Simulation summary

GdZnAlTe4 in Pnma
functional: r2SCAN+rVV10
formation energy from the elements: -0.82 eV per atom

SrSnS2 in Pc
functional: vdW-DF-cx
formation energy from the elements: -1.39 eV per atom

LiMn2Rh5Sb2 in R3m
functional: DFT (r2SCAN)
crystal density: 9.78 g/cm³
crystal binding energy relative to isolated atoms: 4.54 eV per atom
DOS at the Fermi level: 0.36 per eV per atom

Ra2TiTcO6 in Amm2
functional: r2SCAN+U
mean atomic volume: 13.6 Å³/atom

CeIrSi2 in Cmcm
functional: DFT (r2SCAN)
formation energy from the elements: -1.00 eV per atom

vanadium(IV) oxide(M)
functional: DFT (r2SCAN)
largest atomic magnetic moment: 0.86 μ_B
spontaneous magnetization: 0.40 T
magnitude of the spin polarisation P at the Fermi energy: 100 %
energy change from FM to the most stable non-FM ordering: 49 meV per magnetic atom

Tm4Rh7Sn6 in Im-3m
functional: DFT-PBE
crystal density: 10.53 g/cm³
DOS at the Fermi level: 0.49 per eV per atom

ordered Na2.5Li0.5Sb in P-4m2
functional: DFT (r2SCAN)
r2SCAN electronic dielectric constant: 7.92